Computed values

A (100) slab of IrPdGe (No. 129) (9.7 Å thick film) was studied in PBEsol, where its average DOS within approximately ±0.2 eV of the Fermi level equals 0.620 states/eV per atom.

A (11-20) slab of NiAs-type CrSb (No. 194) (4.0 Å thick film) was studied in PET-OMat-S (machine-learned potential), where its surface energy per unit area equals 0.7 J m-2.

A (10-10) slab of alpha-Hf (8.2 Å thick film) was studied in r2SCAN, where its average DOS within approximately ±0.2 eV of the Fermi level equals 1.267 states/eV per atom.

Within r2SCAN+D3(BJ), a H_i^{0} center in CaN2 (No. 139) (24-atom supercell, N-rich conditions) (remark: doubtful: it includes the strain energy of another functional's geometry) is found to have a defect formation enthalpy ΔHf of 0.8 eV.